{"formula": "Rb2VO(P2O7)", "sg": "P212121", "case": "(110) surface plane, O-terminated, with RbO beneath, from the bulk band edges", "xc": "r²SCAN+U", "electron affinity [eV]": 2.64}